{"formula": "Sr4PdAg", "sg": "C2/c", "xc": "r2SCAN", "remark": "elastically unstable", "elastic constant C11 [GPa]": 43.5, "elastic constant C12 [GPa]": 10.6, "elastic constant C13 [GPa]": 14.7, "elastic constant C22 [GPa]": 34.0, "elastic constant C23 [GPa]": 14.4, "elastic constant C33 [GPa]": 44.3}
{"formula": "AlRuCoTa", "sg": "F-43m, cubic", "xc": "r2SCAN", "Fermi-level density of states g(EF) in the presence of SOC [per eV per atom]": 0.30, "spin-orbit-corrected cohesive energy E_coh [eV per atom]": 6.05}